W₂SeSO₈ (Cm, no. 8) | r2SCAN | mean distance from W to its 5 nearest neighbours 2.007 Å